DFT results

According to r²SCAN shifted to the HSE06 gap, MoO$_4$Zn [No. 2] has a principal index of refraction at λ = 589 nm with vibration direction 27° from c of 2.01, a refractive index n at 55° from [010] (λ = 589 nm) of 2.02 and a refractive index n at 36° from [010] (λ = 589 nm) of 2.04.
At the r²SCAN shifted to the HSE06 gap level, AuKN$_{12}$ [No. 15] shows a principal index of refraction at λ = 589 nm with vibration direction 27° from c of 1.58, a refractive index along the b axis at 589 nm of 2.46 and a refractive index at 589 nm in a direction 29° from the a axis of 2.60.
According to r²SCAN shifted to the HSE06 gap, F$_4$FrRh [No. 15] has a n(589 nm) for E ⊥ bc of 1.73, a c-axis refractive index at 589 nm of 1.97 and a refractive index along the b axis at 589 nm of 1.97.
At the r²SCAN shifted to the HSE06 gap level, RbInF4·2H2O [#15] shows a refractive index along the b axis at 589 nm of 1.44, a n(589 nm) nearly ⊥ ab of 1.44 and a refractive index at 589 nm in a direction 8° from the a axis of 1.46.
At the r²SCAN shifted to the HSE06 gap + spin-orbit coupling level, Cl$_6$Li$_2$SbTl [No. 148] shows a n$_{⊥c}$ (λ = 589 nm) of 2.03 and a c-axis refractive index at 589 nm of 2.06.
At the r²SCAN+rVV10 shifted to the HSE06 gap level, γ-S shows a c-axis refractive index at 589 nm of 2.12, a n(589 nm) for E ⊥ bc of 2.41 and a refractive index along the b axis at 589 nm of 2.53. Measurements on S (Fddd) find a refractive index of 2.038 (native sulphur).
According to r²SCAN+U shifted to the HSE06 gap, CoInO$_3$ [No. 62] has a refractive index n along [100] at λ = 589 nm of 2.51, a refractive index along the b axis at 589 nm of 2.49 and a c-axis refractive index at 589 nm of 2.46.
According to r²SCAN shifted to the HSE06 gap, Ag$_2$N$_4$O$_8$Pd [No. 14] has a n(589 nm) nearly ⊥ ab of 1.95, a refractive index at 589 nm in a direction 10° from the a axis of 2.13 and a refractive index along the b axis at 589 nm of 2.18.